DFT results

r2SCAN, of the electrons alone, at long wavelengths gives Na4BN5 (space group P2/m) an index of refraction (n) of 1.698 and a refractive index anisotropy (Δn) of 0.292.

DD-r2SCANH predicts that Si3P2 (space group P21/m) has a difference between the lowest direct and fundamental band gaps (E_dir − E_g) in DD-r2SCANH of 0.06 eV.

r2SCAN meta-GGA gives BiSrNaF6 (space group P-3) a ρ of 5.86 g/cm3, an E_hull (compound itself excluded from the hull) of -13 meV/atom and a cohesive energy (E_coh) of 4.43 eV per atom.

r2SCAN+rVV10 predicts that NaAsTe2 (space group R-3m) has a ρ of 5.21 g/cm3, an E_hull (compound itself excluded from the hull) of 40 meV/atom and a cohesive energy (E_coh) of 2.71 eV per atom.

r2SCAN meta-GGA gives NbIr2B2 (space group P31) a formation energy per atom of -0.54 eV per atom.

GGA-PBEsol predicts that La2TaON3 (space group I4mm) has an atomic volume of 14.6 Å³ per atom.

r2SCAN meta-GGA predicts that In2Mg2SrN4 (space group Cm) has a formation energy per atom of -0.57 eV per atom.

r2SCAN meta-GGA predicts that TlAlO2 (space group I-42d) has an optical dielectric constant of 4.87, a frequency of the lowest Γ-point optical mode of -70 cm-1 and a highest zone-centre phonon wavenumber with the longitudinal-optical (LO) correction of 904 cm-1.